Simulation summary

At the r2SCANh+SOC level, ordered MgSe0.8Te0.2 (R3m) shows a calculated band gap of 2.38 eV.
According to DD-RSH-CAM, Ba2ZnO2Br2 (C2/m) (on the lattice of Sr2ZnO2Br2) has a calculated band gap of 6.89 eV.
At the hybrid DFT (HSE06) level, YCo (Cmcm) (lattice fixed to that of YGe) shows a calculated band gap of 0.00 eV.
At the DFT-PBEsol level, Na2CuPS4 (I-42m) shows a calculated band gap of 1.31 eV.
According to hybrid DFT (HSE06), Ga3BP4 (R3m) (at 10 GPa) has a calculated band gap of 1.40 eV.
According to DFT-PBEsol, KMgCdInSe2S2 (C2) has a calculated band gap of 1.47 eV.
According to hybrid DFT (HSE06), KTaO3 (Pm-3m) (+2% uniaxial strain along [111], other dimensions held) has a calculated band gap of 3.42 eV. When unstrained KTaO3 (perovskite, Pm-3m) is measured, the band gap is 3.5 eV.
At the HISS level, YNiAuZn (R3m) shows a calculated band gap of 0.00 eV.
At the AM05 level, CaMgPd2Zn (I-4m2) shows a calculated band gap of 0.00 eV.
According to M06-SX, Ba2MgCaSe4 (P2/m) has a calculated band gap of 2.75 eV.
At the hybrid DFT (HSE06) level, InAlO3 (R3m) shows a calculated band gap of 3.91 eV.
According to DFT-PBEsol, Cu2HgPbS4 (I-42m) (at 3 GPa) has a calculated band gap of 0.00 eV.
At the LAK level, Y3Ru2Ni (P4/mmm) (under biaxial strain of +2% in the (110) plane) shows a calculated band gap of 0.00 eV.
At the hybrid DFT (HSE06) level, Sc3GaC (P63/mmc) (lattice fixed to that of Sc3GaO) shows a calculated band gap of 0.00 eV.
At the PBE0-1/3 level, Ag2S3 (Fdd2) shows a calculated band gap of 3.27 eV.
According to DFT (LDA), BaMn2NAs (I4mm) has a calculated band gap of 0.00 eV.
At the rSCAN level, AuScTe2 (I-42d) shows a calculated band gap of 1.19 eV.
According to hybrid DFT (HSE06), NaMg4SbBi2 (P4/mmm) has a calculated band gap of 0.73 eV.
At the hybrid DFT (HSE06) level, TaWMo2C4 (Pmm2) shows a calculated band gap of 0.00 eV.
According to DFT-PBEsol, Pt5Au (P4/mmm) (under biaxial strain of -2.4% in the (001) plane) has a calculated band gap of 0.00 eV.
At the hybrid DFT (HSE06) level, RhZn2In (I-4m2) shows a calculated band gap of 0.00 eV.
According to DFT (r2SCAN), ZnCd3As4P4 (P1) has a calculated band gap of 0.85 eV.
At the DFT (LDA) level, Sc4HfCd (P4/mmm) shows a calculated band gap of 0.00 eV.
According to hybrid DFT (HSE06), Sr2HfO4 (Pbam) has a calculated band gap of 5.00 eV.